{"formula": "Ba3LaB24", "sg": "P4/mmm", "case": "(1 1 4) surface, terminated by 12 B over Ba3La", "xc": "DFT (r2SCAN)", "tensile surface stress averaged over directions [N/m]": 0.5}
{"formula": "Ba2Sb3", "sg": "P21/c", "case": "(0 0 1) surface, terminated by half a plane of Ba over half a plane of Ba and Sb", "xc": "r2SCAN+rVV10", "tensile surface stress averaged over directions [N/m]": -0.1}
{"formula": "HfRhCuSn", "sg": "F-43m", "case": "(1 1 0) surface, terminated by HfRhCuSn over HfRhCuSn", "xc": "DFT (r2SCAN)", "tensile surface stress averaged over directions [N/m]": 2.9}
{"formula": "AgTe2Se", "sg": "I4mm", "case": "(1 1 0) surface, terminated by AgTe2Se over AgTe2Se", "xc": "r2SCAN+rVV10", "tensile surface stress averaged over directions [N/m]": 1.3}
{"formula": "GdCoSi2", "sg": "Cmcm", "case": "(0 1 0) surface, terminated by Si over Gd", "xc": "DFT (r2SCAN)", "tensile surface stress averaged over directions [N/m]": -2.3}
{"formula": "BaNiSi2", "sg": "Pmmn", "case": "(0 1 1) surface, terminated by Ba over Si", "xc": "DFT (r2SCAN)", "tensile surface stress averaged over directions [N/m]": 1.0}
{"formula": "Pr3Tl5", "sg": "Cmcm", "case": "(1 1 0) surface, terminated by Tl over Tl and 2 Pr", "xc": "DFT (r2SCAN)", "tensile surface stress averaged over directions [N/m]": 0.4}
{"formula": "YbCd", "sg": "Pm-3m", "case": "(111) surface, ending in half a plane of Cd over Yb", "xc": "DFT (r2SCAN)", "tensile surface stress averaged over directions [N/m]": 0.5}
{"formula": "Zr4C3O", "sg": "Cmmm", "case": "(201) surface, ending in Zr4C3O over Zr4C3O", "xc": "DFT (r2SCAN)", "tensile surface stress averaged over directions [N/m]": 2.3}
{"formula": "marcasite-type CoSe2", "case": "(1 1 0) surface, terminated by Se over Se and 2 Co", "xc": "DFT (r2SCAN)", "tensile surface stress averaged over directions [N/m]": 3.1}
{"formula": "orthorhombic Ru2Si3", "case": "(0 1 0) surface, terminated by Ru over 2 Si and Ru", "xc": "DFT (r2SCAN)", "tensile surface stress averaged over directions [N/m]": -0.9}
{"formula": "Pt3Ge", "sg": "C2/m", "case": "(11-1) surface, ending in Pt over PtGe", "xc": "DFT (r2SCAN)", "tensile surface stress averaged over directions [N/m]": 4.6}
{"formula": "LaAuSn", "sg": "P63mc", "case": "(10-10) surface, ending in AuSn over 2 La", "xc": "DFT (r2SCAN)", "tensile surface stress averaged over directions [N/m]": 0.2}
{"formula": "Ca4Ag3Sn", "sg": "R-3m", "case": "(0001) surface, ending in half a plane of Ag over Ca, Ag, Ca and Sn", "xc": "DFT (r2SCAN)", "tensile surface stress averaged over directions [N/m]": 0.9}
{"formula": "Zn2AsPO7", "sg": "Cm", "case": "(010) surface, ending in Zn over O", "xc": "DFT (r2SCAN)", "tensile surface stress averaged over directions [N/m]": -2.7}
{"formula": "TaPd", "sg": "P4/nmm", "case": "(001) surface, ending in Pd over Ta", "xc": "DFT (r2SCAN)", "tensile surface stress averaged over directions [N/m]": 3.8}